Calculated properties

Formula & System & Method & Remark & Result \\
\hline
H2* → 2 H* on O-precovered Ir(211) (9.1 O/nm²) & 1.09 nm² surface supercell & r²SCAN+rVV10//rev-vdW-DF2 & the same calculation in rev-vdW-DF2 missed its lab check on clean surfaces' barriers; a pose with a barely broken bond is lower; an adsorbed state may be short-lived; the layer has a lower arrangement that the search missed; the search may have missed a lower arrangement of the layer; the saddle is mainly another motion than the bond's breaking; the top lies below the separated reactants or products & energy barrier for the surface reaction from the adsorbed initial state -0.06 eV \\
Rh(acac)2(ad) → Rh(CH3C(O)CHC(CH2)O)(acac)(ad) + H(ad) on the (100) face of rhodium & acac: acetylacetonate & rev-vdW-DF2 & this method missed its lab check & energy barrier for the surface reaction from the adsorbed initial state 0.31 eV \\
surface reaction CH3OH* → CH3O* + H* on the (0001) face of ruthenium at an initial methylcyclopentadienyl (MeCp) coverage of 1.9 nm⁻² & 1.59 nm² surface supercell & r²SCAN+rVV10//rev-vdW-DF2 & the same calculation in rev-vdW-DF2 missed its lab check on clean surfaces' barriers & energy barrier for the surface reaction from the adsorbed initial state 0.64 eV; ETS − E(separately adsorbed products) 1.55 eV \\